Crystal	Space group	Case	Theory	Remark	Result
InAl2P2As	Imm2	-	GGA-PBEsol	-	electron effective mass 0.33 electron masses
HfTiSi2	Pmc21	(010) surface, 5.1 Å film	GGA-PBE	-	work function 4.12 eV
Sn2Si9Ge	Fmm2	-	r²SCAN	-	bulk modulus 75 GPa
AgCu2Al3	P2/m	-	GGA-PBEsol	-	volume 14.2 Å³ per atom
SiSn	P3m1	P substituting for Sn (next to 4 Sn), 1 in 12	GGA-PBEsol	-	substitution energy -0.13 eV
BaHgPb	C2/m	(001) surface, 18.3 Å film	r2SCAN+rVV10	-	density of states within about 0.2 eV of the Fermi level 0.349 states/eV per atom
AlCu(11-20) surface	P-6m2	film thickness 12.4 Å	r²SCAN	doubtful: it includes the strain energy of another functional's geometry	surface energy 1.24 J/m²
Ni3Fe(100) surface	I4/mmm	film thickness 5.3 Å	GGA-PBE	-	density of states within about 0.2 eV of the Fermi level 1.233 states/eV per atom; spin polarisation near the Fermi level -73.94 %; largest spin moment on one atom 3.035 μB
WSiC2	P3m1	substitutional Sc impurity at the W site (Sc_W) (site 1 of 3), 16.7% Sc doping	GGA-PBE	-	density of states within about 0.4 eV of the Fermi level 0.382 states/eV per atom
Au3Cu	Pm-3m	Li substituting for Cu, 1 in 8	r²SCAN	-	lattice constant a 4.016 Å; mean distance from the doped site to its 12 nearest neighbours 2.843 Å; change in volume per atom 0.113 %
CuAuSn(001) surface	I4/mmm	film thickness 19.2 Å	GGA-PBEsol	-	work function 4.62 eV
CoNiAl2	Pmm2	-	PET-OMat-S (machine-learned potential)	-	formation energy -0.36 eV per atom